Computed values

FePd$_4$Ni$_4$ (space group I4/mmm, No. 139), +3% biaxial strain parallel to (110)
functional: AM05
net magnetization: 0.79 Bohr magnetons per atom

NiZnSi$_6$N$_6$ (space group Fm$\bar{3}$m, No. 225)
functional: GGA-PBEsol
electron effective mass m*: 0.67 m₀

Sc$_4$FePd$_2$Zn (space group R$\bar{3}$m, No. 166)
functional: r²SCAN+rVV10
enthalpy of formation: -0.51 eV per atom

Sc$_2$Ru$_4$GaTl (space group P4/mmm, No. 123)
functional: GGA-PBEsol
enthalpy of formation: -0.19 eV per atom

CoCu$_2$Al$_4$ (space group C2/m, No. 12), +1% biaxial strain parallel to (001)
functional: EAM (force field)
remark: doubtful: it relaxed to a cell whose proportions differ from the given one's by over 8%
E$_{strained}$ − E$_{unstrained}$: 1.108 meV/atom
mean biaxial stress (tension positive): 1.216 GPa

Zn4GeSTe4 (space group I4mm)
functional: HSE06
near-Fermi-level density of states (DOS, window half-width ≈ 0.2 eV): 0.216 states/eV per atom

TiW2Al5 (space group P4/mmm), +0.5% uniaxial strain along [110]
functional: BEEF-vdW
V/N: 15.4 Å³/atom

Cd$_2$HgZnS$_4$ (space group Pm, No. 6), +3% biaxial strain parallel to (001)
functional: Stillinger-Weber (force field)
V/N: 24.4 Å³/atom